Simulation summary

We ran HISS on V_O with NH added, near the amorphous SiO₂/amorphous InGaZnO₄ interface (within non-crystalline InGaZnO₄, 0.8 Å from interface no. 1) (remark: one site in one model; not checked against measurements) and found that its BE relative to a free NH radical (positive = bound), charge state +1 initial and final is 4.66 eV and its BE relative to a free NH radical (positive = bound), charge state 0 initial and final is 6.30 eV.

When an O vacancy with added NH near the interface of amorphous HfO2 on amorphous In2O3 (0.0 Å into the amorphous HfO2 from interface 1) is calculated with HSE06 (remark: one site in one model; a lower structure may be missing; the passivant doesn't stay bonded at the defect; its depth differs with its charge; not checked against measurements), the BE relative to a free NH radical (positive = bound), charge state +2 initial and final is 1.83 eV.